| compound | symmetry | method | result |
|---|---|---|---|
| PtTa$_2$Te$_3$Se$_3$ | #8 | r2SCAN+rVV10 | mean distance from Se to its 3 nearest neighbours 2.598 Å; mean distance from Te to its 3 nearest neighbours 2.789 Å |
| ordered Sn$_{0.4}$Ge$_{0.6}$S$_{0.2}$Te$_{0.7}$Se$_{0.1}$ | #6 | DFT (PBEsol) | mean distance from Se to its 3 nearest neighbours 2.716 Å; mean distance from Te to its 3 nearest neighbours 2.891 Å |
| ordered TiS$_{1.5}$Te$_{0.25}$Se$_{0.25}$ | #8 | r2SCAN+D3(BJ) | mean distance from Se to its 3 nearest neighbours 2.562 Å; mean distance from Te to its 3 nearest neighbours 2.762 Å |
| K$_2$Cd$_2$SSe$_2$ | #12 | DFT (r2SCAN) | mean distance from Se to its 3 nearest neighbours 2.718 Å |
| PdNb$_2$Se$_6$ | #12 | r2SCAN+D3(BJ) | mean distance from Se to its 3 nearest neighbours 2.594 Å |
| TiSn$_2$TaSe$_8$ | #10 | r2SCAN+D3(BJ) | mean distance from Se to its 3 nearest neighbours 2.655 Å |
| Te2SeSO8 | Cm, No. 8 | hybrid DFT (HSE06) | mean distance from Se to its 3 nearest neighbours 1.704 Å; mean distance from S to its 3 nearest neighbours 1.534 Å |
| ordered Zr$_{0.5}$Ti$_{0.5}$Se$_{1.25}$S$_{0.75}$ | #8 | r2SCAN+D3(BJ) | mean distance from Se to its 3 nearest neighbours 2.610 Å; mean distance from S to its 3 nearest neighbours 2.511 Å |